According to r²SCAN, an O atom (bonded to 1 In and 2 Ga; 3.73 Å from the defect) at an O vacancy holding two H (charge 0; as two H on metals; the missing O was bonded to 2 In, 1 Ga and 1 Zn; nearest metals In at 2.0 Å, Ga at 2.3 Å, In at 2.5 Å, Zn at 2.5 Å and Zn at 3.4 Å) in InGaZnO4 (amorphous, low density, 4.75 g/cm³) (remark: such values missed their lab check; a learned potential made the glass) has a ¹⁷O quadrupole coupling C_Q (eQV_zz/h) of 4.90 MHz and a quadrupolar asymmetry parameter η_Q of 0.40.